{"formula": "zinc-blende GaAs", "sg": "F-43m", "case": "Mg on Ga's site next to interstitial H, in its lowest form at each charge", "xc": "HSE06", "remark": "the pair may not be bound; it may have changed its form; a charge isn't stable at this strain", "(0/-2) transition level above the valence band maximum under +2% biaxial (001) in-plane strain, for the lowest-energy orientation [eV]": 1.206}